ULaSe5 (No. 59) was studied in r2SCAN, where its ρ equals 7.52 g cm⁻³, its signed distance to the hull of all other phases (positive above) equals 42 meV atom⁻¹, its cohesive energy of the solid equals 4.69 eV atom⁻¹ and its density of states at the Fermi energy equals 0.20 per eV per atom. Within r2SCAN, ReBaO3 (No. 194) is found to have a ρ of 8.90 g cm⁻³, a signed distance to the hull of all other phases (positive above) of 45 meV atom⁻¹ and a cohesive energy of the solid of 5.88 eV atom⁻¹. Within r2SCAN, AuPtGd (No. 62) is found to have a ρ of 14.58 g cm⁻³, a signed distance to the hull of all other phases (positive above) of 2 meV atom⁻¹, a cohesive energy of the solid of 5.38 eV atom⁻¹ and a density of states at the Fermi energy of 0.38 per eV per atom. Within r²SCAN+U, BaFeS2O8 (No. 2) is found to have a ρ of 3.90 g cm⁻³ and a signed distance to the hull of all other phases (positive above) of 17 meV atom⁻¹. Within r²SCAN+rVV10, Bi2GdO4I (No. 123) is found to have a ρ of 8.62 g cm⁻³, a signed distance to the hull of all other phases (positive above) of -78 meV atom⁻¹ and a cohesive energy of the solid of 4.89 eV atom⁻¹. Within r²SCAN+U, TcMn2O4 (No. 74) is found to have a ρ of 5.37 g cm⁻³ and a signed distance to the hull of all other phases (positive above) of -27 meV atom⁻¹. defect chalcopyrite ZnGa2Se4 (I-4) was studied in r2SCAN, where its ρ equals 5.10 g cm⁻³, its signed distance to the hull of all other phases (positive above) equals -26 meV atom⁻¹ and its cohesive energy of the solid equals 3.24 eV atom⁻¹. Experimentally, ZnGa2Se4 (I-4) has a density of 5.1 g/cm³. AlZnSbTe (No. 26) was studied in r²SCAN+rVV10, where its ρ equals 4.95 g cm⁻³, its signed distance to the hull of all other phases (positive above) equals 9 meV atom⁻¹ and its cohesive energy of the solid equals 3.06 eV atom⁻¹.